DFT results

PBE0-D3(BJ)/SMD//B3LYP-D4 gives Al–N bond breaking in AlCl₂(H₂O)-NHAl(OH)₂(H₂O) (AlN model cluster) by H₂O₂(aq) with its O–O bond retained (alternative path (not the lowest found) with the incoming ligand adding to the metal first, 3 extra explicit waters, 1 M etchant) (remark: this method missed its lab check; the metal has fewer neighbors than in many solids, so may react far more easily than its film; the metal may hold too few waters; ωB97M-V's barriers on metals are below measured ones; forms with a further bridge, which can be much lower, were left out) a Gibbs energy barrier at 25 °C (largest rise from the reactants or any minimum reached first) of 81.2 kJ/mol.
ωB97M-V/SMD//B3LYP-D4 gives HF₂⁻-induced splitting of SiF₃-OSiH₃ (SiO₂ model cluster) at its Si–O bond under aqueous conditions (no added explicit water, 1 mol L⁻¹ etchant, associative reaction path) (remark: this method missed its lab check; with so few waters the barrier may be far off) a Gibbs energy barrier at 25 °C (largest rise from the reactants or any minimum reached first) of 60.7 kJ/mol, a log10 of the Eyring rate per bond in s⁻¹ (25 °C, 1 mol/L of etchant) of 2.2 and a log10 of the second-order Eyring rate constant per bond in L mol⁻¹ s⁻¹ (25 °C, dilute limit) of 8.0.